Calculated properties

Formula; Symmetry; Case; Method; Remark; Result
atomic N adsorbed on hydroxylated monoclinic HfO2(-111), with 2.3 terminal OH, 2.3 bridging OH and 2.3 H2O per nm²; -; adsorbate loading of 0.76 per nm²; ωB97M-V//r2SCAN+rVV10; "not checked against measurements; at best metastable, as a reacted form is lower in r2SCAN+rVV10; a bond of the surface opens"; "adsorption energy, defined as E(adsorbate/surface) − E(surface) − E(free adsorbate) -1.37 eV; E(adsorbate/surface) − E(surface) − ½E(N2) 3.63 eV"
gaseous CuBr⁺; -; doublet, cation of: copper monobromide; ωB97X-D3(BJ); -; Cu-Br internuclear distance 2.266 Å
TiO2:Sc (rutile, 2 Sc_Ti + 1 V_O in 8 f.u.); -; lowest-energy config. found, (110) film, ε_biaxial = +2%, SG Cm, ideal rutile axes a ≤ b; PBEsol; "not checked against measurements; functionals disagree on whether it's polar; for one orientation of the dopants; the cell is polar, so this may be a frozen ferroelectric's response; undoped rutile TiO2 comes out much too soft; includes local shifts around the defects"; polarization estimated from nominal ionic charges 5.4 μC/cm2
SiOCH model surface of methylated a-SiO2 (2.8 Si-CH3/nm², 1.4 OH/nm²); -; "reaction EtSH → SEt* + H* (by S-H scission, opening one of the surface's Si-O bonds; EtSH = ethanethiol), cell footprint 1.45 nm²"; r2SCAN+rVV10; "this method missed its lab check on barriers; one patch of a glass that a learned potential made; the slab may have a lower form"; "E_a from the adsorbed state 1.49 eV; transition-state energy referenced to the reactants at infinite separation 0.87 eV"
low-density amorphous InGaZnO4 (4.75 g/cm³); -; O atom (bonded to 2 In and 1 Zn at 2.00 to 2.06 Å), no defects, quench #1; r2SCAN with semicore states; "such values missed their lab check; a learned potential made the glass"; nuclear quadrupole coupling constant C_Q of ¹⁷O 4.16 MHz
Si2CN4; Aea2; interstitial As; HSE06; -; "As–N nearest-neighbour bond length for charge +3 2.00 Å; As–N nearest-neighbour bond length for charge +2 2.00 Å; As–N nearest-neighbour bond length for charge +1 1.89 Å; As–C nearest-neighbour bond length for charge 0 1.90 Å; As–C nearest-neighbour bond length for charge -1 1.93 Å; As–C nearest-neighbour bond length for charge -2 1.97 Å"
the gas-phase dissociative electron attachment e⁻ + InMe(PH3) → InMe⁻ + PH3; -; -; B2GP-PLYP-D3(BJ)//ωB97X-D3(BJ); not checked against measurements; thermodynamic threshold (T = 0 K) 0.07 eV
dissociative step CoH → Co + H with all species adsorbed on Co/Si-terminated CoSi(100); -; -; harmonic transition-state theory on r2SCAN+rVV10//rev-vdW-DF2; "the same calculation in rev-vdW-DF2 missed its lab check on barriers; the energy of spin polarization is rev-vdW-DF2's; the slab's lower magnetic state isn't used"; "log10 k_f(200 °C) in s⁻¹ 7.8; log10 k_f(300 °C) in s⁻¹ 8.8; log10 k_f(400 °C) in s⁻¹ 9.5"
gas-phase bond fission of AsFCl2 yielding AsFCl + Cl; -; -; B2GP-PLYP-D3(BJ)//ωB97X-D3(BJ); not checked against measurements; bond dissociation energy at 0 K 3.25 eV
B–O bond cleavage in B(OH)F-OSi(OH)3 (a borosilicate glass cluster model) by H3PO4 in aqueous solution; -; plus 3 explicit H2O, etchant conc. 1 M, proceeding associatively; LC-ωPBE-D3(BJ)/SMD//B3LYP-D4; this method missed its lab check; "free energy of the pre-reaction complex with respect to the isolated reactants at 25 °C 22.6 kJ mol⁻¹; Gibbs free energy of the first intermediate (adduct) relative to the separated reactants at 25 °C -7.8 kJ mol⁻¹; TS2 free energy vs. free reactants (2 H transfers, 25 °C) 31.2 kJ mol⁻¹; G_rel of intermediate 2 (adduct, 25 °C, reference: reactants at infinite separation) 30.3 kJ mol⁻¹; relative Gibbs energy of TS3 (B-O scission, 25 °C, separated reactants = 0) 44.8 kJ mol⁻¹; Gibbs free energy of the product complex relative to the separated reactants at 25 °C 19.6 kJ mol⁻¹"
hydroxylated α-Al2O3(0001), with 15.3 bridging OH per nm²; -; "surface O atom (bonded to 2 Al, and to Si of the adsorbate; 0.1 Å above the adsorbate-free surface's top heavy atom) beside the adsorbed product of the step O-H* + SiH2I2 → O-SiH2I* + HI, coverage 0.73 per nm²"; r2SCAN+rVV10; the product may have lower forms; "minimum bond distance r_min(O–Al) 1.84 Å; longest O–Al bond 2.00 Å; O(surface)-Si(adsorbate) bond distance 1.62 Å"
thermal ALD of Mo on Mo(110) from MoO2Br2, then CH3CH2I, then H2; -; doses: 10 Pa for 2 s then 100 Pa for 10 s then 100 Pa for 10 s, with 5 s purges; a mean-field microkinetic model on RPBE//rev-vdW-DF2 (worse than guessing on published processes); "this model missed its lab check; saturation is unsure, as dense layers rebuild the surface; no growth of Mo; that may be false, as this functional puts deposition too far uphill"; "net Mo deposition per ALD cycle at 100 °C 0.00 atoms/nm²; net Mo deposition per ALD cycle at 200 °C 0.00 atoms/nm²; net Mo deposition per ALD cycle at 300 °C 0.00 atoms/nm²; net Mo deposition per ALD cycle at 400 °C 0.00 atoms/nm²"
In-Ga-Zn oxide (amorphous, 2:2:1 metal atomic ratio); -; "In atom (with a share of the trapped electrons; neighbours O at 2.11, 2.14 and 2.15 Å; nearest metal Zn at 2.52 Å; 3.75 Å from the defect) at interstitial H (charge -1; as a hydroxyl; nearest metals Ga at 2.7 Å, Zn at 2.7 Å, In at 2.9 Å, In at 2.9 Å and In at 3.1 Å)"; HSE06 ΔSCF on r2SCAN geometries; "not checked against measurements; a learned potential made the glass; metals trap two of the electrons, and in HSE06 such forms are almost never as stable as charge +1; without the cell's charged background, about 0.2 eV higher per unit of positive charge"; In 3d core-level shift (CLS) from the mean In binding energy in the pristine film -0.45 eV
an adlayer of C6H6 on Ru(10-15); -; 1.35 nm² cell; r2SCAN+rVV10//rev-vdW-DF2; not checked against measurements; "adsorption energy per adsorbate averaged over the adlayer, 0.7 per square nanometre, negative if bound -2.88 eV; adsorption energy per adsorbate averaged over the adlayer, 1.5 per square nanometre, negative if bound -2.83 eV; adsorption energy per adsorbate averaged over the adlayer, 2.2 per square nanometre, negative if bound -2.64 eV; adsorption energy per adsorbate averaged over the adlayer, 3.0 per square nanometre, negative if bound -2.45 eV"
polar orthorhombic (Pca21) Hf0.5Zr0.5O2 with Sc on 12.5% of the cation sites and compensating vacancies on 3.12% of the O sites; -; (001) film at +2% biaxial strain, one quasi-random Hf14Zr14Sc4O62 cell, single domain, axis 1 the long one and 3 along the polarization as counted from fluorite; LDA; not checked against measurements; "piezoelectric constant e33 -1.40 C/m2; piezoelectric constant e31 -0.51 C/m2; piezoelectric constant e32 -1.18 C/m2; piezoelectric constant e15 -0.10 C/m2; piezoelectric constant e24 0.66 C/m2"
In-Ga-Zn oxide (amorphous, 4:1:1 metal atomic ratio); -; "H atom (of a hydroxyl; nearest O at 1.012 and 1.62 Å; its O has Zn at 2.10 Å (which has 4 O), In at 2.17 Å (5 O), In at 2.27 Å (5 O)) at an O vacancy holding two H (charge +2; as one H on metal and a hydroxyl; the missing O was bonded to 3 In and 1 Zn; nearest metals Zn at 1.9 Å, In at 2.1 Å, In at 2.2 Å, In at 2.4 Å and In at 3.6 Å)"; r2SCAN; "such values missed their lab check, which had only other elements; a learned potential made the glass"; "NQCC C_Q for ²H 0.165 MHz; η (EFG) 0.04"
interstitial C segregated to the Al3Sc(111)/WC-structured TaN(0001) interface with Ta termination of the TaN; -; area per solute 0.87 nm², supercell with 1:4 surface cells, rotation angle 0°, in-plane strains in TaN of -1.6% and -1.6%; RPBE; "not checked against measurements; an idealized interface, with no sites tried inside the TaN"; energy of the solute at its most stable segregation site minus that at an interstitial site in bulk Al3Sc -0.61 eV
H-terminated 4H-SiC(0001); -; reaction CH3(g) + H* → CH4(g) (abstraction by a radical) at a surface Si atom, cell cross-section 0.98 nm² parallel to the surface; r2SCAN+rVV10; -; "d(C–H) at the TS (bond formed) 1.66 Å; R(Si-H) in the transition-state geometry, bond broken 1.60 Å; lower-bound estimate of the transition structure's imaginary frequency 648 cm-1"
Zr2Cd; No. 139; cell and coordinates from the r²SCAN meta-GGA; PBEsol; -; "ρ₀λ product along a (constant mean free path approximation) 11.7 ×10⁻¹⁶ Ω m²; ρ₀λ product along c (constant mean free path approximation) 16.8 ×10⁻¹⁶ Ω m²; ρ·λ (constant-MFP model, with ρ taken as 3/Tr σ) 13.1 ×10⁻¹⁶ Ω m²"
hydroxylated monoclinic ZrO2(-111), with 4.5 bridging OH per nm²; -; "reaction O-H* + HfCl4 → O-HfCl3* + HCl at a full inhibitor layer of aniline (bound by aniline + OH* → C6H6N* + H2O; 2.3 per nm²), less one molecule per cell,, 1.33 nm² cell"; HSE06-D3(BJ)//r2SCAN+rVV10; "not checked against measurements; the separated products may be too high"; net reaction energy with reactants and products at infinite separation -2.22 eV
In-Ga-Zn oxide (amorphous, 2:1:2 metal atomic ratio); -; O atom (bonded to 2 In and 1 Zn at 1.96 to 2.08 Å), no defects, quench #4; HSE06 on r2SCAN geometries; "such values missed their lab check; a learned potential made the glass"; nuclear quadrupole coupling constant C_Q of ¹⁷O 6.15 MHz
an isolated pair of neutral Cu and I atoms; -; lowest electronic state found, relative to the separate atoms; scalar-relativistic MP2; not checked against measurements; "two-body interaction energy at 0.3 Å separation 9366.9 eV; two-body interaction energy at 0.5 Å separation 2240.6 eV; two-body interaction energy at 0.6 Å separation 1221.4 eV; two-body interaction energy at 0.8 Å separation 437.9 eV; two-body interaction energy at 0.9 Å separation 263.7 eV; two-body interaction energy at 1 Å separation 159.2 eV"
β-Si3N4(0001) with 6.0 NH2 and 6.0 NH per nm², after replacing 2.0 NH2 per nm² by Br; -; simulation cell with a 1.50 nm² cross-section parallel to the surface; r2SCAN+rVV10; from a provisional projection; "arithmetic mean of the Br-Si ICOHP over added Br atoms bonded to 1 Si -5.99 eV; ICOBI bond index of the Br–Si bonds, averaged over added Br with Si coordination number 1 0.78"
SiBr3N(CH3)2 adsorbed on Si-terminated TaSi2(10-12); -; -; r2SCAN+rVV10//rev-vdW-DF2; the same calculation in rev-vdW-DF2 missed its lab check; "energy of adsorption (negative = exothermic) -0.81 eV; ΔE_f (references: CH4(g), NH3(g), SiH4(g), HBr(g), H2(g)) -1.67 eV"
one Cu atom on free-standing monolayer 1H-MoS2 with a 21.8° tilt boundary of pentagons and heptagons, with Mo-Mo bonds; -; where it lands, in a periodic sheet of 120 atoms; r2SCAN+rVV10; the cell has a second, opposite boundary; "highest occupied molecular orbital (HOMO) energy with respect to the vacuum on the atom's side of the sheet -5.38 eV; lowest unoccupied eigenvalue aligned to the electrostatic vacuum potential on the atom's side -5.25 eV"
clean (111) facet of Cu; -; "reaction Zr(NMe2)4 → Zr(NMe2)3* + NMe2* (Zr(NMe2)4 = tetrakis(dimethylamido)zirconium) at a full inhibitor layer of acetic acid (bound by AcOH → C2H3O2* + ½ H2; 6.7 per nm²), cell footprint 1.48 nm²"; optB88-vdW//r2SCAN+rVV10; "not checked against measurements; an unconfirmed saddle; the inhibitors move aside, over an unknown barrier"; "transition-state energy referenced to the reactants at infinite separation 0.55 eV; E_a from the adsorbed state 1.33 eV; change in transition-state energy on inhibition, inhibited minus uninhibited, most favourable site on each surface 1.63 eV"
single gas-phase pair of neutral Ni and As atoms; -; different orbitals for different spins, lowest state found; scalar-relativistic ωB97M-V; unlike r2SCAN's; "net unpaired electron count at an internuclear distance of 0.4 Å 1; net unpaired electron count at an internuclear distance of 0.45 Å 1; net unpaired electron count at an internuclear distance of 1.8 Å 3"
vacuum-separated Hf0.5Zr0.5O2 (011) slab containing 8 cation planes and constructed from the non-centrosymmetric orthorhombic structure (space group Pca2_1); -; P ∥ c, alternating Hf/Zr planes, 1 × (NH2⁻ on the P+ face, H⁺ on the P− face) adsorbed per 37 Å²; LDA on r2SCAN+rVV10 geometries; "not checked against measurements; sensitive to the arrangement of H"; ΔE_vac (P+ surface minus P− surface) 0.73 eV
W(110)/m-HfO2(010)/W(110) stack with an interstitial H; -; distance to the outermost electrode plane 2.0 Å, interface 1, sheet density 9.4×10¹³ cm⁻²; LAK; "one site in one model; only its sign was checked against measurements"; electron Schottky barrier shift (positive if the effective work function rises) 0.03 eV
gas-phase dissociation MoCp(allyl)(CO)2 → MoCp(allyl)(CO) + CO; -; -; B2GP-PLYP-D3(BJ)//ωB97X-D3(BJ); "not checked against measurements; a ground state's spin is unsure"; bond dissociation energy at 0 K 2.28 eV
amorphous InZnO_x (In/Zn = 1/3); -; "O atom (bonded to 2 In and 2 Zn; 3.78 Å from the defect) at an O vacancy (charge 0; the missing O was bonded to 1 In and 3 Zn; nearest metals In at 1.7 Å, Zn at 1.8 Å, Zn at 1.9 Å, Zn at 2.3 Å and Zn at 3.4 Å)"; r2SCAN; "such values missed their lab check; a learned potential made the glass"; "nuclear quadrupole coupling constant C_Q of ¹⁷O -1.75 MHz; η (EFG) 0.69"
rock salt AlN with Zn on 6.25% of the cation sites and compensating vacancies on 2.08% of the N sites; -; stress-free, one quasi-random Al45Zn3N47 cell; HSE06 on r2SCAN+rVV10 geometries; not checked against measurements; "E_VBM − E_VBM(wurtzite), aligned at the anions 0.53 eV; CBO with respect to the wurtzite phase (anion-aligned, positive if higher than in wurtzite) -0.18 eV"